formula  system  theory  remark  Bader charge of the reacting O atom at the transition state [e]  Bader charge of the reacting Si atom at the transition state [e]  Bader charge of the reacting Mo atom at the transition state [e]  Bader charge of the reacting Cl atom at the transition state [e]
non-crystalline SiO2 with 4.1 surface OH groups per square nanometer  reaction O-[C6H15Si]* + MoCl5 → O-MoCl4* + [C6H15Si]Cl at a full inhibitor layer of (tert-butyl)(dimethylamino)dimethylsilane (bound by SiMe2(tBu)(NMe2) + H* → SiC6H15* + C2H7N; 2.1 per nm²), less one molecule per cell,, in-plane cell area 1.45 nm²  r2SCAN+rVV10  one patch of a glass that a learned potential made; the slab has a lower form  -1.45  2.72  2.22  -0.55